| formula | space group | system | theory | remark | result |
|---|---|---|---|---|---|
| zinc-blende cadmium telluride | F-43m | Sn at the Cd position, lowest-energy configuration for each charge state | DD-r2SCAN | not checked against measurements | elastic dipole P at charge +2, Fermi level at the valence band maximum, with Pij = P δij (positive for expansion of the host) 4.4 eV |
| zinc-blende GaP | F-43m | Hg on Ga's site, in its lowest form at each charge | HSE | not checked against measurements | elastic dipole P at charge -1, Fermi level at the valence band maximum, with Pij = P δij (positive for expansion of the host) 4.5 eV |
| zinc-blende SiGe | F-43m | Re at the Si position, chemically ordered alloy, most stable configuration at every charge state | r²SCAN | not checked against measurements | elastic dipole P at charge -1, Fermi level at the valence band maximum, with Pij = P δij (positive for expansion of the host) 1.4 eV |
| cubic zinc telluride | - | Sb at the Zn position, lowest-energy configuration for each charge state | r²SCAN | not checked against measurements | elastic dipole P at charge +1, Fermi level at the valence band maximum, with Pij = P δij (positive for expansion of the host) 9.2 eV |